Calculated properties

Within RPA@r²SCAN, AlO4Zn2 (I4/mmm) is found to have a formation energy per atom of -1.71 eV per atom.